Simulation summary

* hexagonal Al$_2$SeS (P$\bar{6}$m2, #187), -1.2% biaxial strain in the (0001) plane: PBE+D3(BJ) strain along the (0001) plane normal 0.605 %
* cubic Ru-Co-Sn compound Ru$_2$CoSn (Pm$\bar{3}$m, #221): SevenNet-l3i5 (machine-learned potential) polycrystalline transverse sound velocity 1.659 km s⁻¹, Debye temperature derived from elastic moduli 229.7 K
* monoclinic TiSi$_2$O$_6$ (C2, #5): GW (G₀W₀@PBE) theoretical direct band gap 7.359 eV
* hexagonal La-Pd compound La$_7$Pd$_3$ (P6$_3$mc, #186): GGA-PBE ΔE$_f$ -0.51 eV atom⁻¹
* monoclinic InGaAlAs$_3$ (indium gallium aluminum arsenide) (Cm, #8): GGA-PBEsol lowest zone-centre optic mode frequency (negative when imaginary) 60.50 cm-1
* Ru7Ni3 (Amm2): PET-OMat-S (machine-learned potential) V/N 13.0 Å3/atom
* KLiTe (P4/nmm): GGA-PBE lowest zone-centre optic mode frequency (negative when imaginary) 67.48 cm-1
* rhombohedral HfZr$_4$C$_2$N$_3$ (R$\bar{3}$m, #166): GGA-PBE electronic density of states near the Fermi level (within about 0.2 eV) 0.246 states/eV per atom
* trigonal MgGe$_3$Zn$_2$O$_6$ (P3m1, #156): r²SCAN+rVV10 electron effective mass 0.41 m_0
* orthorhombic perovskite RbNbO$_3$, -1% biaxial strain in the (001) plane: GGA-PBEsol strain energy per atom 3.026 meV per atom, mean biaxial stress (tension positive) -3.351 GPa
* orthorhombic SnSi$_3$C$_2$Ge$_2$ (Cmm2, #35): GFN1-xTB (tight binding) V/N 16.3 Å3/atom
* rhombohedral HfGe$_4$SiN$_8$ (R3m, #160): PET-OMAD-S (machine-learned potential) lowest zone-centre optic mode frequency (negative when imaginary) 148.0 cm-1
* Al4PSb3 (Pmm2): r²SCAN V/N 27.0 Å3/atom
* Au2ClBr (I41md): PBE0@PBE theoretical VBM–CBM gap 3.67 eV
* HfSSe (P3m1), +1.5% biaxial strain in the (0001) plane: PBE+D3(BJ) lowest zone-centre optic mode frequency (negative when imaginary) 110.6 cm-1
* cubic Ti-Co-Hg compound TiCo$_2$Hg (Fm$\bar{3}$m, #225): DFT-LDA V/N 13.0 Å3/atom